Calculated properties

- the reaction CH3CH(CH3)OH* → CH3CH(CH2)OH* + H* on Ru(0001) precovered with 1.3 cod per nm², 1.59 nm² cell, cod: 1,5-cyclooctadiene: harmonic transition-state theory on RPBE//rev-vdW-DF2 (remark: any barrier to entering the layer is left out; may be too fast, as any rise to the separated fragments isn't counted) log10 of the reaction probability per collision from the gas (300 °C, if the layer doesn't block it) -15.1
- reaction Rh(EtCp)(cod)* → Rh(cyclo[C(CHCH3)CHCHCHCH])(cod)* + H* on Rh(211) precovered with 7.9 O per nm², 1.78 nm² cell, cod: 1,5-cyclooctadiene: harmonic transition-state theory on rev-vdW-DF2 (remark: this method missed its lab check on clean surfaces' barriers; the barrier may be too high, as the path starts above the reactants' lowest state; the surface itself rearranges; the layer rearranges into a higher form than its reference, and a lower one may exist; any barrier to entering the layer is left out; may be too fast, as any rise to the separated fragments isn't counted) log10 of the reaction probability per collision from the gas (300 °C, if the layer doesn't block it) -4.1
- reaction Ir(CH2CHCHCH2)(Cp)* → Ir(CH2CHCCH2)(Cp)* + H* on Ir(111) precovered with 7.4 O per nm², surface cell area 1.61 nm²: harmonic transition-state theory on RPBE//rev-vdW-DF2 (remark: any barrier to entering the layer is left out; may be too fast, as any rise to the separated fragments isn't counted) log10 of the reaction probability per collision from the gas (300 °C, if the layer doesn't block it) -13.5
- the reaction Mo((CH3)3CN)2(N(CH3)2)2* → Mo((CH3)3CN)2(CH3NCH2)(N(CH3)2)* + H* on Si-terminated tetragonal MoSi2(112) precovered with 4.8 Cl per nm², 1.65 nm² cell: harmonic transition-state theory on optB88-vdW//rev-vdW-DF2 (remark: the same calculation in rev-vdW-DF2 missed its lab check on clean surfaces' barriers; the surface itself rearranges; the layer rearranges into a higher form than its reference, and a lower one may exist; any barrier to entering the layer is left out; may be too fast, as any rise to the separated fragments isn't counted) log10 of the reaction probability per collision from the gas (300 °C, if the layer doesn't block it) -10.7
- the reaction Si2H6* → SiH3SiH2* + H* on Mo(321) precovered with 10.8 F per nm², 1.11 nm² cell: harmonic transition-state theory on rev-vdW-DF2 (remark: this method missed its lab check on clean surfaces' barriers; the saddle is mainly another motion than the bond's breaking) log10 of the reaction probability per collision from the gas (300 °C, if the layer doesn't block it) 0.0
- the reaction Ta(CH3)3Cl2* → Ta(CH3)2Cl2* + CH3* on Si-terminated TaSi2(10-12) precovered with 17.7 Ta per nm², 1.53 nm² cell: harmonic transition-state theory on r2SCAN+rVV10//rev-vdW-DF2 (remark: the same calculation in rev-vdW-DF2 missed its lab check on clean surfaces' barriers; the layer has a lower arrangement that the search missed; the surface itself rearranges; the saddle is mainly another motion than the bond's breaking; may be too fast, as any rise to the separated fragments isn't counted) log10 of the reaction probability per collision from the gas (300 °C) 0.0
- splitting of surface-bound WBr5 into adsorbed WBr4 and one bromine adatom on the silicon-terminated (112) face of tetragonal WSi2 precovered with 7.2 hydrogen atoms per square nanometer, surface cell area 1.24 nm²: harmonic transition-state theory on optB88-vdW//rev-vdW-DF2 (remark: the same calculation in rev-vdW-DF2 missed its lab check on clean surfaces' barriers; the layer rearranges into a higher form than its reference, and a lower one may exist; any barrier to entering the layer is left out; may be too fast, as any rise to the separated fragments isn't counted) log10 of the reaction probability per collision from the gas (300 °C, if the layer doesn't block it) 0.0
- SiHCl3* → SiHCl2* + Cl* on NiSi2(111), Si-terminated, 5.2 CH2CHCH2 nm⁻² precoverage, surface cell area 1.15 nm²: harmonic transition-state theory on rev-vdW-DF2 (remark: this method missed its lab check on clean surfaces' barriers; the layer has a lower arrangement that the search missed; the surface itself rearranges; the search may have missed a lower arrangement of the layer; the barrier may be too low, as DFT didn't follow the whole path) log10 of the reaction probability per collision from the gas (300 °C, if the layer doesn't block it) -18.3
- reaction Cu(dmap)2* → Cu(CH3N(CH2)CH2CH(CH3)O)(dmap)* + H* on Al/Cu-terminated θ-CuAl2(101), dmap: 1-dimethylamino-2-propoxide: harmonic transition-state theory on rev-vdW-DF2 (remark: this method missed its lab check on barriers; it probably has a faster way to split) log10 of the reaction probability per collision from the gas (300 °C) 0.0
- reaction Sc(N(CH3)2)3* → Sc(N(CH3)2)2* + N(CH3)2* on Al/Sc-terminated Al3Sc(111) precovered with 6.9 CH3 per nm², surface cell area 2.03 nm²: harmonic transition-state theory on RPBE//rev-vdW-DF2 (remark: getting through the layer probably has a higher barrier; may be too fast, as any rise to the separated fragments isn't counted) log10 of the reaction probability per collision from the gas (300 °C, if the layer doesn't block it) -30.6
- Si2Cl6(ads) → SiCl2SiCl3(ads) + Cl(ads) on Si-terminated C54-TiSi2(111), Cl-precovered at 8.8 nm⁻², surface cell area 1.36 nm²: harmonic transition-state theory on r2SCAN+rVV10//rev-vdW-DF2 (remark: the same calculation in rev-vdW-DF2 missed its lab check on clean surfaces' barriers; the layer has a lower arrangement that the search missed; the surface itself rearranges; counts from the reactant's rearranged layer; the search may have missed a lower arrangement of the layer; may include a further rebuilding of the surface; may be too fast, as any rise to the separated fragments isn't counted) log10 of the reaction probability per collision from the gas (300 °C, if the layer doesn't block it) -19.7
- reaction AlH3(N(CH3)3)* → AlH2(N(CH3)3)* + H* on Al-terminated Al3Ta(110) precovered with 8.6 CH3O per nm², surface cell area 1.4 nm²: harmonic transition-state theory on rev-vdW-DF2 (remark: this method missed its lab check on clean surfaces' barriers; the layer has a lower arrangement that the search missed; the surface itself rearranges; the layer rearranges into a higher form than its reference, and a lower one may exist; any barrier to entering the layer is left out; only an estimate, as no saddle converged; may be too fast, as any rise to the separated fragments isn't counted) log10 of the reaction probability per collision from the gas (300 °C, if the layer doesn't block it) -8.1
- reaction Si2Cl6* → 2 SiCl3* on Co/Si-terminated CoSi(100) precovered with 20.5 Co per nm², surface cell area 1.17 nm²: harmonic transition-state theory on rev-vdW-DF2 (remark: this method missed its lab check on clean surfaces' barriers; the path may rise further; only an estimate, as no saddle converged; may be too fast, as any rise to the separated fragments isn't counted; further bonds break past the saddle) log10 of the reaction probability per collision from the gas (300 °C) 0.0
- reaction NiCp2* → Ni(Cp)* + (Cp)* on Ni/Si-terminated NiSi(111) precovered with 1.3 (Cp) per nm², surface cell area 1.54 nm²: harmonic transition-state theory on RPBE//rev-vdW-DF2 (remark: any barrier to entering the layer is left out; the saddle is mainly another motion than the bond's breaking; may be too fast, as any rise to the separated fragments isn't counted) log10 of the reaction probability per collision from the gas (300 °C, if the layer doesn't block it) -12.7
- the reaction Ru(Me-amd)2(CO)2* → Ru(CH3NC(CH3)NCH2)(Me-amd)(CO)2* + H* on Al-terminated RuAl(100) precovered with 1.9 CH3CH(CH2)CH3 per nm², 1.61 nm² cell, Me-amd: N,N'-dimethylacetamidinate: harmonic transition-state theory on r2SCAN+rVV10//rev-vdW-DF2 (remark: the same calculation in rev-vdW-DF2 missed its lab check on clean surfaces' barriers; any barrier to entering the layer is left out; may be too fast, as any rise to the separated fragments isn't counted) log10 of the reaction probability per collision from the gas (300 °C, if the layer doesn't block it) 0.0
- reaction AlH3(N(CH3)3)* → AlH3* + N(CH3)3* on Al-terminated γ-TiAl(110) precovered with 6.6 I per nm², surface cell area 1.37 nm²: harmonic transition-state theory on r2SCAN+rVV10//rev-vdW-DF2 (remark: the same calculation in rev-vdW-DF2 missed its lab check on clean surfaces' barriers; the surface itself rearranges; the layer rearranges into a higher form than its reference, and a lower one may exist; may include a further rebuilding of the surface; any barrier to entering the layer is left out; no saddle, and the path may rise further; the slab's lower magnetic state isn't used; may be too fast, as any rise to the separated fragments isn't counted) log10 of the reaction probability per collision from the gas (300 °C, if the layer doesn't block it) -3.4
- the reaction MoF5* → MoF4* + F* on Si-terminated Mo3Si(110) precovered with 17.7 Si per nm², 1.35 nm² cell: harmonic transition-state theory on optB88-vdW//rev-vdW-DF2 (remark: the same calculation in rev-vdW-DF2 missed its lab check on clean surfaces' barriers; the barrier may be too high, as the path starts above the reactants' lowest state; the surface itself rearranges; the search may have missed a lower arrangement of the layer; the barrier may be too low, as DFT didn't follow the whole path) log10 of the reaction probability per collision from the gas (300 °C) 0.0